DFT results

According to PBEsol+DMFT at 600 K with U = 6 eV and a fixed double counting, tetragonal Co2Ni2Zn [I4/mmm, no. 139] (u: 6.0, double counting: fixed, kelvin: 600) has a DMFT magnetic-ion character of the band-edge states (lesser of the two edge values, 0 if there is no gap or a broad band defines it) of 0.0 %.